Simulation summary

A Cu dopant on an Au site in ZrAu₂Ga [#225] (substituted fraction x = 1/16) was studied in DFT-HSE06, where its D(E) averaged from about 0.4 eV below to about 0.4 eV above E_F equals 0.267 states/eV per atom. Within DFT-HSE06, the (10-10) LiInSe₂ surface [#166] (11.2 Å thin film) is found to have a calculated band gap E_g of 0.00 eV. Measurements on bulk LiInSe2 (Pna21) find a band gap of 2.85 eV. Within HSE12s, the (10-10) NbV₂ surface [#194] (8.7 Å thin film) is found to have a calculated band gap E_g of 0.00 eV. A Bi dopant on a Po site in La₂S₂Po [#164] (substituted fraction x = 1/6) was studied in TASK, where its net μ_spin per cell equals 1.01 μ_B and its largest atomic spin magnetic moment equals 0.334 μ_B. Within DFT-r2SCAN, Ge substituting for P in Rb4CdP2 [R-3m] (1 in 8) is found to have a substitution energy of 1.66 eV. A Ti dopant on a Ta site (5-fold site) in KTaO₃ [#12] (12.5% Ti substitution) was studied in DFT (LDA), where its net μ_spin per cell equals 0.995 μ_B and its largest atomic spin magnetic moment equals 0.210 μ_B. A neutral K vacancy (site 1 of 2) in KTcCl3 [Cc] (40-atom cell) was studied in r2SCAN+rVV10, where its calculated widest DOS gap near the Fermi level E_F equals 1.233 eV and its calculated occupied-unoccupied gap equals 0.231 eV. Cd substituting for Mo in Mo3Ir [Pm-3n] (1 in 24) was studied in TM, where its D(E) averaged from about 0.4 eV below to about 0.4 eV above E_F equals 0.973 states/eV per atom. A Li dopant on a Ti site in NiAs-type TiS (substituted fraction x = 1/18) was studied in GFN1-xTB (tight binding), where its D(E) averaged from about 0.4 eV below to about 0.4 eV above E_F equals 3.148 states/eV per atom. A neutral vacant C site in Ti₄AuGaC₂ [#187] (32 atoms per supercell) was studied in v2-sregTM (remark: doubtful: the average over energy may be far from the value at the Fermi level itself, and can even change the other way), where its D(E) averaged from about 0.4 eV below to about 0.4 eV above E_F equals 0.640 states/eV per atom. CdAs₂ [#92] was studied in DFT-r2SCAN, where its lattice constant a equals 5.639 angstrom and its c equals 20.72 angstrom. Within DFT-PBEsol, a neutral Ag-on-Pd antisite in ZrPdAg [P63/mmc] (36-atom cell, from the pure elements) (remark: doubtful: the cell's symmetry or starting geometry may have kept it from a lower structure) is found to have a defect formation enthalpy ΔH_f of 1.32 eV.